Calculated properties

* Mn5FeAs4 (space group I222): DFT (r2SCAN) maximum magnetic moment on an individual atom 3.98 μ_B, magnetization 0.00 T, FM stabilisation energy against the most favourable competing order -335 meV per magnetic atom
* CsFe4Se4 (space group Amm2): DFT (r2SCAN) maximum magnetic moment on an individual atom 3.19 μ_B, magnetization 0.00 T, FM stabilisation energy against the most favourable competing order -132 meV per magnetic atom
* Mo2C8O2NCl4 (space group P2/m): r²SCAN+rVV10 (remark: the magnetic order is undecided) maximum magnetic moment on an individual atom 0.07 μ_B, magnetization 0.01 T, magnitude of the spin polarization at the Fermi level 3 %, FM stabilisation energy against the most favourable competing order 2 meV per magnetic atom
* Na3GaV2O4 (space group R-3m): DFT (r2SCAN) maximum magnetic moment on an individual atom 1.50 μ_B, magnetization 0.00 T, magnitude of the spin polarization at the Fermi level 0.00 %, FM stabilisation energy against the most favourable competing order -41 meV per magnetic atom
* Mn2FeO3 (space group I-4m2): r²SCAN+U (remark: the magnetic order is undecided) maximum magnetic moment on an individual atom 3.98 μ_B, magnetization 0.00 T
* MgMo2O4 (space group Fd-3m): r²SCANh maximum magnetic moment on an individual atom 1.58 μ_B, magnetization 0.00 T
* FeCoB2 (space group I-4m2): DFT (r2SCAN) maximum magnetic moment on an individual atom 1.99 μ_B, magnetization 0.69 T, magnitude of the spin polarization at the Fermi level 39 %, FM stabilisation energy against the most favourable competing order 6 meV per magnetic atom
* Mo2O3F (space group P2_1): DFT (r2SCAN) maximum magnetic moment on an individual atom 0.67 μ_B, magnetization 0.00 T, FM stabilisation energy against the most favourable competing order -33 meV per magnetic atom
* ZnFeO2 (space group P-4m2): PBE0 maximum magnetic moment on an individual atom 3.29 μ_B, magnetization 0.00 T, FM stabilisation energy against the most favourable competing order -132 meV per magnetic atom
* NiMnAl2O6 (space group R3): r²SCAN+U maximum magnetic moment on an individual atom 2.67 μ_B, magnetization 0.13 T, FM stabilisation energy against the most favourable competing order -4 meV per magnetic atom
* Li6CuH8 (space group Fm-3m): DFT (r2SCAN) maximum magnetic moment on an individual atom 0.30 μ_B, magnetization 0.00 T, magnitude of the spin polarization at the Fermi level 0.00 %, FM stabilisation energy against the most favourable competing order -24.8 meV per magnetic atom
* MnAg7 (space group Fm-3m): DFT (r2SCAN) maximum magnetic moment on an individual atom 4.42 μ_B, magnetization 0.00 T, magnitude of the spin polarization at the Fermi level 0.00 %, FM stabilisation energy against the most favourable competing order -39 meV per magnetic atom
* Ca3ReN3 (space group P6_3/m): DFT (r2SCAN) (remark: the magnetic order is undecided) maximum magnetic moment on an individual atom 0.39 μ_B, magnetization 0.19 T, magnitude of the spin polarization at the Fermi level 94 %
* PbFe2O4 (space group Ama2): r²SCAN+U maximum magnetic moment on an individual atom 3.67 μ_B, magnetization 0.00 T, FM stabilisation energy against the most favourable competing order -297 meV per magnetic atom
* Fe5Ge2Te2 (space group P-3m1): DFT (r2SCAN) (remark: the magnetic order is undecided) maximum magnetic moment on an individual atom 2.87 μ_B, magnetization 0.84 T, magnitude of the spin polarization at the Fermi level 14 %, FM stabilisation energy against the most favourable competing order 0.9 meV per magnetic atom
* ScZrTi (space group P-6m2): DFT (r2SCAN) (remark: the magnetic order is undecided) maximum magnetic moment on an individual atom 0.48 μ_B, magnetization 0.00 T, magnitude of the spin polarization at the Fermi level 0.00 %, FM stabilisation energy against the most favourable competing order -1.9 meV per magnetic atom
* CuSiF6 (space group P-1): r²SCAN+U (remark: the magnetic order is undecided) maximum magnetic moment on an individual atom 0.85 μ_B, magnetization 0.13 T, FM stabilisation energy against the most favourable competing order 0.0 meV per magnetic atom
* MnFeN2 (space group P-4m2): DFT (r2SCAN) maximum magnetic moment on an individual atom 3.21 μ_B, magnetization 0.27 T, magnitude of the spin polarization at the Fermi level 86 %
* HfFeSb (space group F-43m): DFT (r2SCAN) maximum magnetic moment on an individual atom 1.52 μ_B, magnetization 0.20 T, magnitude of the spin polarization at the Fermi level 100 %, FM stabilisation energy against the most favourable competing order 23 meV per magnetic atom
* Ac3Sb2S2 (space group I2_13): DFT (r2SCAN) (remark: the magnetic order is undecided) maximum magnetic moment on an individual atom 0.07 μ_B, magnetization 0.02 T, magnitude of the spin polarization at the Fermi level 6 %, FM stabilisation energy against the most favourable competing order 1 meV per magnetic atom
* Ca2FePdH6 (space group P4/mmm): DFT (r2SCAN) (remark: the magnetic order is undecided) maximum magnetic moment on an individual atom 0.68 μ_B, magnetization 0.09 T, magnitude of the spin polarization at the Fermi level 54 %, FM stabilisation energy against the most favourable competing order -5 meV per magnetic atom
* GdIn3O6 (space group Ia-3): DFT (r2SCAN) (remark: the magnetic order is undecided) maximum magnetic moment on an individual atom 6.85 μ_B, magnetization 0.59 T, FM stabilisation energy against the most favourable competing order 0.0 meV per magnetic atom
* NiMnO3 (space group Pnma): r²SCAN+U maximum magnetic moment on an individual atom 2.58 μ_B, magnetization 0.00 T, FM stabilisation energy against the most favourable competing order -17 meV per magnetic atom [lab value: NiMnO3 (R-3): ordered moment 2.2 μB (for Mn, neutron diffraction); NiMnO3 (ilmenite, R-3): saturation magnetisation 0.126 T (298 K)]
* Fe2Ni (space group Cmcm): DFT (r2SCAN) maximum magnetic moment on an individual atom 3.05 μ_B, magnetization 2.20 T, magnitude of the spin polarization at the Fermi level 34 %, FM stabilisation energy against the most favourable competing order 97 meV per magnetic atom
* VO2 (space group I4/m): r²SCAN+U maximum magnetic moment on an individual atom 0.74 μ_B, magnetization 0.00 T, FM stabilisation energy against the most favourable competing order -16 meV per magnetic atom
* Ba2ZnTaO6 (space group Fm-3m): r²SCAN+rVV10 maximum magnetic moment on an individual atom 0.15 μ_B, magnetization 0.09 T, magnitude of the spin polarization at the Fermi level 82 %
* La3RuON4 (space group P4/mbm): r²SCAN+rVV10 (remark: the magnetic order is undecided) maximum magnetic moment on an individual atom 0.42 μ_B, magnetization 0.00 T, magnitude of the spin polarization at the Fermi level 0.00 %, FM stabilisation energy against the most favourable competing order -2 meV per magnetic atom
* Sr2AgCu2V3O12 (space group C2/c): r²SCAN+U (remark: the magnetic order is undecided) maximum magnetic moment on an individual atom 0.74 μ_B, magnetization 0.05 T, FM stabilisation energy against the most favourable competing order 0.0 meV per magnetic atom
* Ta4Co25 (space group I-43m): DFT (r2SCAN) maximum magnetic moment on an individual atom 1.82 μ_B, magnetization 1.38 T, magnitude of the spin polarization at the Fermi level 36 %, FM stabilisation energy against the most favourable competing order 18 meV per magnetic atom
* HfVTe (space group P4/nmm): DFT (r2SCAN) maximum magnetic moment on an individual atom 2.02 μ_B, magnetization 0.00 T, magnitude of the spin polarization at the Fermi level 0.00 %
* MnHf4S8 (space group F-43m): r²SCAN+rVV10 maximum magnetic moment on an individual atom 4.09 μ_B, magnetization 0.00 T, magnitude of the spin polarization at the Fermi level 0.00 %, FM stabilisation energy against the most favourable competing order -8 meV per magnetic atom
* MnSc4Zr3N8 (space group R-3m): DFT (r2SCAN) maximum magnetic moment on an individual atom 4.08 μ_B, magnetization 0.00 T, magnitude of the spin polarization at the Fermi level 0.00 %, FM stabilisation energy against the most favourable competing order -11 meV per magnetic atom